a-InGaZnO4 (cooling rate 3 K/ps), O atom (neighbours Ga at 1.82 Å (which has 4 O), Zn at 2.04 Å (4 O), In at 2.14 Å (6 O), Zn at 2.24 Å (4 O)), no defects, quench #3, broadening = 1 eV, energy calibrated to expt. ZnO peak
functional: LAK with a full core hole on r2SCAN geometries
remark: such values missed their lab check; a learned potential made the glass
O K-edge absorption onset at a cross section of 0.25 Mb: 532.41 eV
centroid energy of the O K-edge absorption spectrum between 528 and 548 eV: 538.53 eV
position of the 1st of 2 absorption peaks at the O K edge: 534.5 eV
O K-edge NEXAFS peak energy (2nd peak out of 2): 543.6 eV